Computed values

SnGeSSe in R3m by PET-OMAD-S (machine-learned potential) => G_VRH 25.39 GPa, Young's modulus (Voigt–Reuss–Hill average) 64.26 GPa, elastic stiffness constant C11 90.48 GPa, elastic stiffness constant C12 26.57 GPa, elastic stiffness constant C13 33.44 GPa, elastic stiffness constant C33 53.43 GPa
RuIr3Si8 in C2/m by PET-OMat-S (machine-learned potential) => G_VRH 46.06 GPa, Young's modulus (Voigt–Reuss–Hill average) 127.4 GPa
YSc2GaN4 in R-3m by DFT (PBEsol) => G_VRH 102.0 GPa, Young's modulus (Voigt–Reuss–Hill average) 261.5 GPa, elastic stiffness constant C11 364.2 GPa, elastic stiffness constant C12 134.6 GPa, elastic stiffness constant C13 99.93 GPa
ZrTiMoN3 in P3m1 by MACE-MPA-0 (machine-learned potential) => G_VRH 98.46 GPa, Young's modulus (Voigt–Reuss–Hill average) 260.0 GPa, elastic stiffness constant C11 355.0 GPa, elastic stiffness constant C12 169.8 GPa, elastic stiffness constant C13 193.0 GPa, elastic stiffness constant C33 346.6 GPa